Compound	Symmetry	Case	experiment	Method	Result
PbGe	Pmm2	-	-	AM05	density of states within about 0.2 eV of the Fermi level 0.171 states/eV per atom
ZnNiCu	Imma	-	-	HSE06 hybrid DFT	density of states within about 0.2 eV of the Fermi level 0.300 states/eV per atom
Mo2Si3C5	R3m	-	-	DFT (PBEsol)	density of states within about 0.2 eV of the Fermi level 0.344 states/eV per atom
HgSnBi2	I-42d	-	-	DFT (PBEsol)	density of states within about 0.2 eV of the Fermi level 0.176 states/eV per atom
CuAu₂InSb₂	P4̄m2	-	-	DFT (PBEsol)	density of states within about 0.2 eV of the Fermi level 0.327 states/eV per atom; Drude plasma energy (mean over directions) 4.632 eV; Drude plasma energy (in the basal plane) 4.537 eV; Drude plasma energy (along c) 4.816 eV; resistivity times mean free path, ρλ (mean over directions) 17.88 10⁻¹⁶ Ω m²; resistivity times mean free path, ρλ (in the basal plane) 18.31 10⁻¹⁶ Ω m²
NbMoCuAl₅	Pmm2	-	-	vdW-DF	density of states within about 0.2 eV of the Fermi level 0.336 states/eV per atom
L21 TiCu₂Al	-	-1.6% equibiaxial strain in (001)	-	MS0	density of states within about 0.2 eV of the Fermi level 0.385 states/eV per atom; mean Fermi velocity 5.394 10⁵ m/s; energy relative to the unstrained cell 3.142 meV/atom; mean in-plane stress, positive in tension -2.583 GPa
Cd₄Co	I4/m	+0.75% equibiaxial strain in (001)	-	HSEsol	density of states within about 0.2 eV of the Fermi level 0.253 states/eV per atom; energy relative to the unstrained cell 0.603 meV/atom; mean in-plane stress, positive in tension 0.678 GPa
VZn₇	Fm3̄m	-	-	DFT-LDA	density of states within about 0.2 eV of the Fermi level 0.381 states/eV per atom
Rb2CrCl4	I4/mmm	-	ordered moment = 3.8 μB (K2NiF4 type, for Cr, 4.3 K, neutron scattering)	r2SCAN meta-GGA	density of states within about 0.2 eV of the Fermi level 0.115 states/eV per atom; spin polarisation near the Fermi level 100 %; largest spin moment on one atom 3.648 μB
ordered SnTe₀.₇₅Se₀.₂₅	C2	-	-	optB86b-vdW	density of states within about 0.2 eV of the Fermi level 0.280 states/eV per atom
RhPtNiAl₃	P3m1	(0001) biaxial strain, ε∥ = -4.5%, ε⊥ = 0	-	DFT-LDA	density of states within about 0.2 eV of the Fermi level 0.474 states/eV per atom
Cu₆GaGe	P6̄m2	fixed Cu₆SnGe cell	-	DFT-LDA	density of states within about 0.2 eV of the Fermi level 0.319 states/eV per atom
LaRuCoAs₂	I4̄m2	-	-	r2SCAN meta-GGA	density of states within about 0.2 eV of the Fermi level 0.449 states/eV per atom; Drude plasma energy (mean over directions) 3.591 eV; Drude plasma energy (in the basal plane) 3.345 eV; Drude plasma energy (along c) 4.037 eV; resistivity times mean free path, ρλ (mean over directions) 18.59 10⁻¹⁶ Ω m²; resistivity times mean free path, ρλ (in the basal plane) 22.76 10⁻¹⁶ Ω m²
C54 TiSi₂	Fddd	under uniaxial strain of -1.2% in the [100] direction	-	TM	density of states within about 0.2 eV of the Fermi level 0.362 states/eV per atom; energy relative to the unstrained cell 2.284 meV/atom; uniaxial stress, positive in tension -4.302 GPa
Zr5Mo	C2/m	-	-	DFT (PBEsol)	density of states within about 0.2 eV of the Fermi level 1.299 states/eV per atom